compound & space group & functional & Debye temperature derived from elastic moduli [K] \\
\hline
ZnCuMo₂O₈ & P-1, No. 2 & MACE-MPA-0 (machine-learned potential) & 335.5 \\